Task: estimate the TASK on r2SCAN geometries result for the coherent twin boundary on (111) in ZnTe (F-43m) (a rotation twin, repeated every 36 Å) (remark: not checked against measurements).
Answer: calculated energy gap E_g of the pristine crystal (no fault) 2.664 eV